Calculated properties

At the PBEsol level, CuIn4 (P4/nbm) shows an average DOS within approximately ±0.2 eV of the Fermi level of 0.410 states/eV per atom.

At the PBEsol level, a monoclinic La2RhGa(010) slab (P21/m, #11) (film thickness 5.9 Å) shows an average DOS within approximately ±0.2 eV of the Fermi level of 0.842 states/eV per atom.

According to optB88-vdW, a tetragonal MgYSc(100) slab (P4/nmm, #129) (film thickness 8.4 Å) has an average DOS within approximately ±0.2 eV of the Fermi level of 1.391 states/eV per atom.

According to PBEsol, a (101)-oriented film of ScZrSe (about 10 Å thick, orientation given in the ordered crystal's axes, with yttrium in place of the outermost scandium) has an average DOS within approximately ±0.2 eV of the Fermi level of 0.928 states/eV per atom.

According to PBEsol+U, a cubic GdPdBi(110) slab (F-43m, #216) (film thickness 11.8 Å) has an average DOS within approximately ±0.2 eV of the Fermi level of 0.179 states/eV per atom, a spin polarization around the Fermi energy of 23.42 % and a maximum atom-resolved spin moment of 6.929 μB.

At the PBEsol level, monoclinic Au4Cu5Zn (C2/m, #12) shows an average DOS within approximately ±0.2 eV of the Fermi level of 0.287 states/eV per atom.

At the optPBE-vdW level, the (101) surface of CrCo5Ga4 (P4/mmm) (8.3 Å film) shows an average DOS within approximately ±0.2 eV of the Fermi level of 0.805 states/eV per atom, a spin polarization around the Fermi energy of 21.43 % and a maximum atom-resolved spin moment of 1.408 μB.

At the HSE06 level, a monoclinic Y2Al3Si2(100) slab (C2/m, #12) (film thickness 14.9 Å) shows an average DOS within approximately ±0.2 eV of the Fermi level of 0.350 states/eV per atom.

At the HSE06 level, a tetragonal MoIr3Al2(101) slab (P4/mmm, #123) (film thickness 13.8 Å) shows an average DOS within approximately ±0.2 eV of the Fermi level of 0.218 states/eV per atom.

At the r2SCAN+SOC level, a tetragonal Rb2NaHgF6(100) slab (I4/m, #87) (film thickness 12.3 Å) shows an average DOS within approximately ±0.2 eV of the Fermi level of 0.798 states/eV per atom.

According to LDA (VWN), an orthorhombic VNiGe(001) slab (Pnma, #62) (film thickness 14.0 Å) has an average DOS within approximately ±0.2 eV of the Fermi level of 0.875 states/eV per atom.

According to r²SCAN, a monoclinic Sr2PtZn(010) slab (P21/m, #11) (film thickness 6.6 Å) has an average DOS within approximately ±0.2 eV of the Fermi level of 0.447 states/eV per atom.

According to PBEsol, an orthorhombic Ta5WMo6(001) slab (Immm, #71) (film thickness 13.5 Å) has an average DOS within approximately ±0.2 eV of the Fermi level of 0.780 states/eV per atom.

According to PBEsol, a cubic MgScPtAu(110) slab (F-43m, #216) (film thickness 4.6 Å) (remark: doubtful) has an average DOS within approximately ±0.2 eV of the Fermi level of 0.689 states/eV per atom.

At the r²SCAN level, a monoclinic La4GaSb(100) slab (C2/c, #15) (film thickness 12.3 Å) shows an average DOS within approximately ±0.2 eV of the Fermi level of 1.105 states/eV per atom.

According to LDA, the (100) surface of CaFeIrP2 (I-4m2) (7.8 Å film) has an average DOS within approximately ±0.2 eV of the Fermi level of 0.671 states/eV per atom.

According to MS-B86bl, Mg2Ge (P-62m) has an average DOS within approximately ±0.2 eV of the Fermi level of 0.219 states/eV per atom.

According to LDA, a (010)-oriented film of La6Ag5Al (~8 Å thick ({110} of the parent cubic lattice), outermost Ag replaced by Mg) (remark: doubtful) has an average DOS within approximately ±0.2 eV of the Fermi level of 1.247 states/eV per atom.

According to PBEsol, rhombohedral SrAu6Si (R-3m, #166) has an average DOS within approximately ±0.2 eV of the Fermi level of 0.343 states/eV per atom, an isotropic shear modulus μ (Hill approximation) of 11.32 GPa, an E_Hill of 32.77 GPa, a second-order elastic constant C11 of 165.1 GPa, a second-order elastic constant C12 of 90.35 GPa and a second-order elastic constant C13 of 79.92 GPa.

According to r²SCAN, tetragonal Y2HfRh2 (P4/mbm, #127) has an average DOS within approximately ±0.2 eV of the Fermi level of 0.703 states/eV per atom.

According to PBEsol, a cubic MgSc2Zn(110) slab (Fm-3m, #225) (film thickness 4.8 Å) has an average DOS within approximately ±0.2 eV of the Fermi level of 1.262 states/eV per atom.

According to PBEsol, a tetragonal Hf4NiSn(101) slab (P4/mcc, #124) (film thickness 6.3 Å) has an average DOS within approximately ±0.2 eV of the Fermi level of 1.088 states/eV per atom.

According to HSE06, a (0001) film of Mn2Ga2Si (about 10 Å thick (on the ordered crystal's own axes), with Pb for the outermost Ga) has an average DOS within approximately ±0.2 eV of the Fermi level of 0.330 states/eV per atom, a spin polarization around the Fermi energy of -32.51 % and a maximum atom-resolved spin moment of 3.637 μB.

According to PBEsol, a (100)-oriented film of CaMg2Cu4 (about 13 Å thick, orientation given in the ordered crystal's axes, with lithium in place of the outermost copper) has an average DOS within approximately ±0.2 eV of the Fermi level of 0.467 states/eV per atom.